First-principles data

## yttrium protactinium carbide Y2Pa3C7 [No. 139]
r2SCAN meta-GGA results
ρ_calc: 8.66 g/cm³
energy above the convex hull of competing phases: 57 meV atom⁻¹
cohesive energy per atom: 7.16 eV atom⁻¹
DOS at E_F: 0.52 per eV per atom

## Ti-Re-Co compound Ti2ReCo [No. 225]
r2SCAN meta-GGA results
ρ_calc: 10.03 g/cm³
energy above the convex hull of competing phases: 0 meV atom⁻¹
cohesive energy per atom: 5.85 eV atom⁻¹
DOS at E_F: 0.29 per eV per atom

## La2Ru2Si2O [No. 115]
DFT (PBEsol) results
ρ_calc: 6.97 g/cm³
energy above the convex hull of competing phases: 158 meV atom⁻¹
DOS at E_F: 0.61 per eV per atom

## LiZn2InO4 [R-3m]
r2SCAN meta-GGA results
ρ_calc: 5.77 g/cm³
energy above the convex hull of competing phases: 30 meV atom⁻¹
cohesive energy per atom: 4.05 eV atom⁻¹

## Ta3MoNi2B4 [Cm]
r2SCAN meta-GGA results
ρ_calc: 12.30 g/cm³
energy above the convex hull of competing phases: 17 meV atom⁻¹
cohesive energy per atom: 7.04 eV atom⁻¹
DOS at E_F: 0.40 per eV per atom

## titanium nickel oxide Ti4Ni2O [No. 160]
r2SCAN meta-GGA results
ρ_calc: 5.98 g/cm³
energy above the convex hull of competing phases: 41 meV atom⁻¹
cohesive energy per atom: 5.52 eV atom⁻¹
DOS at E_F: 0.79 per eV per atom

## Pa2HfSiN2 [No. 194]
r2SCAN meta-GGA results
ρ_calc: 12.19 g/cm³
energy above the convex hull of competing phases: 236 meV atom⁻¹
cohesive energy per atom: 6.80 eV atom⁻¹
DOS at E_F: 0.65 per eV per atom

## thallium gallium oxide TlGaO3 [No. 12]
r2SCAN+rVV10 results
ρ_calc: 8.14 g/cm³
cohesive energy per atom: 4.23 eV atom⁻¹

## LiPaN2 [I41/amd]
r2SCAN meta-GGA results
ρ_calc: 7.93 g/cm³
energy above the convex hull of competing phases: -105 meV atom⁻¹
cohesive energy per atom: 5.97 eV atom⁻¹

## palladium indium telluride Pd5InTe2 [No. 139]
r2SCAN meta-GGA results
ρ_calc: 8.97 g/cm³
energy above the convex hull of competing phases: -1 meV atom⁻¹
cohesive energy per atom: 3.89 eV atom⁻¹
DOS at E_F: 0.40 per eV per atom

## magnesium tantalum nitride MgTa4N3 [No. 194]
r2SCAN meta-GGA results
ρ_calc: 12.98 g/cm³
energy above the convex hull of competing phases: 147 meV atom⁻¹
cohesive energy per atom: 6.95 eV atom⁻¹
DOS at E_F: 0.49 per eV per atom

## ordered Mg0.6Zn0.4InNS [No. 26]
r2SCAN meta-GGA results
ρ_calc: 4.63 g/cm³
energy above the convex hull of competing phases: 50 meV atom⁻¹
cohesive energy per atom: 3.64 eV atom⁻¹

## L12 Ti3Al [Pm-3m]
r2SCAN meta-GGA results
ρ_calc: 4.27 g/cm³
DOS at E_F: 0.95 per eV per atom
experimental value: Ti3Al (DO19, P63/mmc): density = 4.23 g/cm³

## PbGeO4 [No. 60]
r2SCAN meta-GGA results
ρ_calc: 8.27 g/cm³
energy above the convex hull of competing phases: -12 meV atom⁻¹
cohesive energy per atom: 4.42 eV atom⁻¹

## A-type La2O3
r2SCAN meta-GGA results
ρ_calc: 6.58 g/cm³
energy above the convex hull of competing phases: -448 meV atom⁻¹
cohesive energy per atom: 6.96 eV atom⁻¹
experimental value: density = 6.51 g/cm³ (approximate), cohesive energy = 7.04 eV per atom

## titanium silicide Ti5Si4 [No. 62]
r2SCAN meta-GGA results
ρ_calc: 4.30 g/cm³
energy above the convex hull of competing phases: -17 meV atom⁻¹
cohesive energy per atom: 5.49 eV atom⁻¹
DOS at E_F: 0.52 per eV per atom
experimental value: Ti5Si4 (tetragonal, P41212): density = 4.25 g/cm³